DFT results

At the r2SCAN level, an O atom (bonded to 1 In, 2 Ga and 1 Zn; 3.46 Å from the defect) at an O vacancy holding two H (charge +2; as one H on metal and a hydroxyl; the missing O was bonded to 1 In and 2 Ga; nearest metals Ga at 1.7 Å, In at 2.2 Å, Ga at 2.5 Å, Zn at 3.0 Å and Ga at 3.5 Å) in a-InGaZnO₄ at a low density of 5.53 g/cm³ (remark: such values missed their lab check; a learned potential made the glass) shows a quadrupole coupling C_Q of ¹⁷O of 2.27 MHz and a field-gradient asymmetry η of 0.33.